Task: estimate the r2SCAN+rVV10 result for triclinic C₄H₁₂O₆P₂ (P-1).
Answer: computed smallest direct band-gap energy Eg,dir 6.94 eV